With r2SCAN+rVV10, we obtain for the ligand transfer O* + Hhfac → O-H* + hfac*, which hands hfac to a top Si atom (originally bonded to 4 O) on amorphous SiO2 with 1.4 free OH groups per square nanometre (1.45 nm² cell) (remark: one patch of a glass that a learned potential made; the site is in a strained three-membered ring; the surface is metastable, as it has a lower form) an interatomic O-Si distance in the activated complex (bond made by the reaction) of 2.01 Å, an interatomic H-O distance in the activated complex (bond made by the reaction) of 1.12 Å, a r(H-O) at the TS, bond broken of 1.30 Å and a lower bound on ν‡, the imaginary frequency at the saddle point of 113 cm-1.
Calculations on the reaction H2O(g) → OH* + H* (dissociative adsorption) at the two atoms of one dimer (bare Si and bare Si) on clean Si(001)-2×1 (2.36 nm² cell) with r2SCAN+rVV10 yield a R(O-Si) in the transition-state geometry, new bond of 1.82 Å, a R(H-Si) in the transition-state geometry, new bond of 1.88 Å, a d(O–H) at the TS (bond cleaved) of 1.24 Å and a lower bound on the imaginary vibrational wavenumber of the transition state of 1286 cm-1.